DFT results

monoclinic hafnium oxide, Fe interstitial (Fe_i), charge +2, spin 2, about Ci symmetry, nucleus: O with 4 Hf at 2.17 to 2.24 Å, 3.09 Å from the atom with the most spin, mean of 2 alike; HSE06; smallest-magnitude principal value of the ¹⁷O hyperfine tensor: 0.32 MHz; intermediate-magnitude principal value of the ¹⁷O hyperfine tensor: 0.38 MHz; ¹⁷O principal hyperfine coupling constant (largest in magnitude): -1.09 MHz; A_iso^core(¹⁷O): 0.11 MHz
alpha-quartz silica [P3_221, no. 154], C substituting for Si neighboring B substituting for Si (C_Si–B_Si), charge 0, spin 1/2, about C1 symmetry, nucleus: O with 2 Si at 1.60 to 1.62 Å, 2.55 Å from the atom with the most spin; HSE06; smallest-magnitude principal value of the ¹⁷O hyperfine tensor: -12.0 MHz; intermediate-magnitude principal value of the ¹⁷O hyperfine tensor: -12.4 MHz; ¹⁷O principal hyperfine coupling constant (largest in magnitude): -26.5 MHz; A_iso^core(¹⁷O): 3.33 MHz